DFT results

Crystal, Space group, Case, Functional, Remark, Work function φ [eV]
hexagonal CoNi2InSb, P-6m2, "(11-20) slab, 6.2 Å thick film", optB88-vdW, -, 4.4
TaS2, -, "bismuth-for-sulfur substitution (BiS) in a sheet, site fraction 1/24", DFT (r2SCAN), doubtful, 5.1